With binary-encounter-Bethe (BEB) theory on G0W0 levels//ωB97X-D3(BJ), we obtain for gaseous GaBr3(OMe2) (name: tribromo(dimethyl ether)gallium) (remark: this method missed its lab check) a peak total electron-impact ionization cross section of 23.0 Å². With binary-encounter-Bethe (BEB) theory on G0W0 levels//ωB97X-D3(BJ), we obtain for gaseous Sb(SiH3) (name: (silyl)antimony) (remark: this method missed its lab check) a peak total electron-impact ionization cross section of 10.3 Å².